DFT results

## orthorhombic Ni₃Ag in No. 25
RPA@PBEsol results
remark: doubtful: it includes the strain energy of another functional's geometry
enthalpy of formation: 0.23 eV per atom